MoO2Cl2 adsorbed on Mo(321) with an Si precoverage of 5.4 nm⁻², 1.11 nm² cell
functional: optB88-vdW//rev-vdW-DF2
remark: the same calculation in rev-vdW-DF2 missed its lab check on clean surfaces; it may split as it lands
adsorbate binding energy (negative = attractive): -3.88 eV